First-principles data

* CdZnTe2 (space group P3m1), Mn substituting for Zn, under +2% of biaxial strain in the (0001) plane, 11.1% Mn: DFT (PBE) net magnetic moment of the simulation cell (spin only) 5 μ_B, largest local spin magnetic moment μ_spin 4.140 μ_B
* WMoO₆ (tungsten molybdenum oxide) (space group No. 7), vanadium substitutional on tungsten, 1 in 4: DFT (PBEsol) (remark: doubtful) net magnetic moment of the simulation cell (spin only) 0.371 μ_B, largest local spin magnetic moment μ_spin 0.034 μ_B
* In₂AlP₂As (space group No. 156), germanium substitutional on aluminum (GeAl), 1 in 4: DFT-LDA (remark: doubtful) net magnetic moment of the simulation cell (spin only) 0.001 μ_B, largest local spin magnetic moment μ_spin 0.000 μ_B
* InGaAlAs₃ (indium gallium aluminum arsenide) (space group No. 156), neutral vacant arsenic site (VAs) (next to 3 Al and 1 In), 24-atom cell: RPBE+D3 (remark: doubtful: the moment doesn't fit the electron count, so bands are partly filled on this k-mesh) net magnetic moment of the simulation cell (spin only) 0.758 μ_B, largest local spin magnetic moment μ_spin 0.043 μ_B
* W₄Se₅Te₃ (space group No. 156), phosphorus substitutional on selenium (PSe) (site 2 of 5), 20% P: r2SCAN meta-GGA (remark: doubtful) net magnetic moment of the simulation cell (spin only) 0.395 μ_B, largest local spin magnetic moment μ_spin 0.154 μ_B
* HfTi₃O₈ (hafnium titanium oxide) (space group No. 3), neutral interstitial lithium atom (Liᵢ), 24-atom cell: DFT (PBE) (remark: doubtful) net magnetic moment of the simulation cell (spin only) 1.001 μ_B, largest local spin magnetic moment μ_spin 0.246 μ_B
* ZrPtS₂Se₂, iodine substitutional on sulfur (IS) (next to 1 Pt and 2 Zr) in a sheet, 8.33% I: DFT (PBEsol) net magnetic moment of the simulation cell (spin only) 1 μ_B, largest local spin magnetic moment μ_spin 0.362 μ_B
* ZnAlInSe4 (space group I-4), N substituting for Se, 1 in 20: DFT (PBE) net magnetic moment of the simulation cell (spin only) 0.996 μ_B, largest local spin magnetic moment μ_spin 0.416 μ_B
* Ga₂AlP₃ (gallium aluminum phosphide) (space group No. 8), neutral vacant gallium site (VGa), 30-atom cell: DFT (PBEsol) (remark: doubtful: it relaxed to a cell whose proportions differ from the given one's by over 8%) net magnetic moment of the simulation cell (spin only) 0.101 μ_B, largest local spin magnetic moment μ_spin 0.021 μ_B
* AlVC₂ (aluminum vanadium carbide) (space group No. 186), neutral interstitial hydrogen atom (Hᵢ), 32-atom cell: DFT (PBEsol) (remark: doubtful) net magnetic moment of the simulation cell (spin only) 0.255 μ_B, largest local spin magnetic moment μ_spin 0.090 μ_B
* AlN (aluminum nitride), oxygen substitutional on nitrogen (ON), 1 in 18: DFT (PBEsol) (remark: doubtful) net magnetic moment of the simulation cell (spin only) 0.481 μ_B, largest local spin magnetic moment μ_spin 0.027 μ_B
* Ge2SiN4 (space group I-42d), Al substituting for Ge, 1 in 8: MS2 net magnetic moment of the simulation cell (spin only) 1 μ_B, largest local spin magnetic moment μ_spin 0.073 μ_B
* Ge₅Si₇ (space group No. 146), neutral vacant germanium site (VGe) (site 2 of 5), 24-atom cell: DFT-LDA (remark: doubtful: the moment doesn't fit the electron count, so bands are partly filled on this k-mesh) net magnetic moment of the simulation cell (spin only) 0.583 μ_B, largest local spin magnetic moment μ_spin 0.062 μ_B
* InGa7As8 (space group P1), neutral Ga vacancy (site 3 of 7), 32-atom cell: r2SCAN meta-GGA (remark: doubtful) net magnetic moment of the simulation cell (spin only) 0.333 μ_B, largest local spin magnetic moment μ_spin 0.082 μ_B
* HfSi₅N₈ (space group No. 82), neutral vacant nitrogen site (VN) (next to 3 Si), 28-atom cell: r2SCAN meta-GGA net magnetic moment of the simulation cell (spin only) 1 μ_B, largest local spin magnetic moment μ_spin 0.197 μ_B
* Hf2ZrS3Se3 (space group P3m1), Cl substituting for S (site 3 of 3), 1 in 12: rev-vdW-DF2 (remark: doubtful) net magnetic moment of the simulation cell (spin only) 0.253 μ_B, largest local spin magnetic moment μ_spin 0.041 μ_B
* Na₃TaS₄ (sodium tantalum sulfide) (space group No. 215), neutral vacant tantalum site (VTa), 32-atom cell: HSE06 hybrid DFT net magnetic moment of the simulation cell (spin only) 5 μ_B, largest local spin magnetic moment μ_spin 0.750 μ_B
* CdZn₂O₃ (cadmium zinc oxide) (space group No. 8), manganese substitutional on zinc (MnZn) (site 4 of 4), 25% Mn: DFT (PBEsol) (remark: doubtful: the moment doesn't fit the electron count, so bands are partly filled on this k-mesh) net magnetic moment of the simulation cell (spin only) 4.796 μ_B, largest local spin magnetic moment μ_spin 3.665 μ_B
* Li₂TaNbO₆ (lithium tantalum niobium oxide) (space group No. 146), manganese substitutional on lithium (MnLi) (site 1 of 2), 1 in 8: DFT (PBE) (remark: doubtful: the moment doesn't fit the electron count, so bands are partly filled on this k-mesh) net magnetic moment of the simulation cell (spin only) 4.867 μ_B, largest local spin magnetic moment μ_spin 4.354 μ_B
* Ca₂WMoO₈ (calcium tungsten molybdenum oxide) (space group No. 5), yttrium substitutional on calcium (YCa) (site 1 of 2), 1 in 4: DFT (PBE) net magnetic moment of the simulation cell (spin only) 1 μ_B, largest local spin magnetic moment μ_spin 0.191 μ_B
* HfSnS₂Se₂ (space group No. 156), bismuth substitutional on tin (BiSn), 1 in 4: LDA+U (remark: doubtful) net magnetic moment of the simulation cell (spin only) 0.414 μ_B, largest local spin magnetic moment μ_spin 0.042 μ_B
* AlGaMgO₄ (aluminum gallium magnesium oxide) (space group No. 160), nitrogen substitutional on oxygen (NO) (next to 1 Ga and 3 Mg), 25% N: DFT-LDA net magnetic moment of the simulation cell (spin only) 1 μ_B, largest local spin magnetic moment μ_spin 0.913 μ_B
* monoclinic CsHSO₄, fluorine substitutional on oxygen (FO) (site 3 of 4), 1 in 16: DFT (PBE) net magnetic moment of the simulation cell (spin only) 1 μ_B
* PbFCl-type LaOCl, sulfur substitutional on chlorine (SCl), 1 in 16: r2SCAN+D3(BJ)-ATM net magnetic moment of the simulation cell (spin only) 1 μ_B, largest local spin magnetic moment μ_spin 0.667 μ_B
* InAl₂P₃ (indium aluminum phosphide) (space group No. 44), neutral vacant phosphorus site (VP) (next to 3 Al and 1 In), 30-atom cell: r2SCAN0 (remark: doubtful) net magnetic moment of the simulation cell (spin only) 0.250 μ_B, largest local spin magnetic moment μ_spin 0.025 μ_B
* LiF (lithium fluoride), neutral vacant fluorine site (VF), 32-atom cell: DFT (PBE) net magnetic moment of the simulation cell (spin only) 1 μ_B, largest local spin magnetic moment μ_spin 0.017 μ_B
* MgZn₂Se₃ (space group P3m1), B replacing Zn (site 2 of 2), substituted fraction x = 1/8: r2SCAN meta-GGA (remark: doubtful: the moment doesn't fit the electron count, so bands are partly filled on this k-mesh) net magnetic moment of the simulation cell (spin only) 0.665 μ_B, largest local spin magnetic moment μ_spin 0.145 μ_B
* CsKCl₂ (cesium potassium chloride) (space group No. 11), neutral vacant chlorine site (VCl) (7-fold site), 32-atom cell: LAK net magnetic moment of the simulation cell (spin only) 1 μ_B, largest local spin magnetic moment μ_spin 0.024 μ_B
* InGaAlN3 (space group P3m1), C substituting for N (next to 1 Ga and 3 In), 1 in 18: r2SCAN meta-GGA (remark: doubtful: the moment doesn't fit the electron count, so bands are partly filled on this k-mesh) net magnetic moment of the simulation cell (spin only) 0.750 μ_B, largest local spin magnetic moment μ_spin 0.218 μ_B
* Ga₅AlPAs₅ (space group No. 156), tellurium substitutional on arsenic (TeAs) (site 4 of 5), 20% Te: PBE+D3(BJ) (remark: doubtful) net magnetic moment of the simulation cell (spin only) 0.184 μ_B, largest local spin magnetic moment μ_spin 0.043 μ_B
* ScGa₃Al₂N₆ (scandium gallium aluminum nitride) (space group No. 8), neutral vacant nitrogen site (VN) (next to 2 Al and 2 Ga), 36-atom cell: DFT (PBEsol) (remark: doubtful) net magnetic moment of the simulation cell (spin only) 0.331 μ_B, largest local spin magnetic moment μ_spin 0.050 μ_B
* WSeTe, neutral W vacancy in a sheet, 36-atom cell: revPBE (remark: doubtful: the moment doesn't fit the electron count, so bands are partly filled on this k-mesh) net magnetic moment of the simulation cell (spin only) 2.5 μ_B, largest local spin magnetic moment μ_spin 0.291 μ_B